{"compound": "Ag2MgSiTe4", "space_group": "I-42m, #121", "system": "temperature: 600, bands: hse06, carriers: holes, doping: 19", "method": "AMSET without the carriers' screening of phonons (r²SCAN's bands fitted to HSE06's, with spin-orbit coupling)", "AMSET thermopower at 600 K for 10¹⁹ cm⁻³ hole doping [μV K⁻¹]": 353, "AMSET-calculated p-type power factor maximized over carrier concentration at 600 K [μW/(cm K²)]": 13.0, "doping-optimised p-type AMSET power factor along the most favourable axis at 600 K [μW/(cm K²)]": 14.3, "p-type power factor anisotropy at 600 K (AMSET, best-axis peak over worst-axis value at the same doping)": 1.4, "ZT_max (p-type, T = 600 K, κph assumed)": 0.50}
{"compound": "YTc4Si2", "space_group": "Cmmm, #65", "method": "r²SCAN+rVV10", "magnetic moment [Bohr magnetons per atom]": 0.00}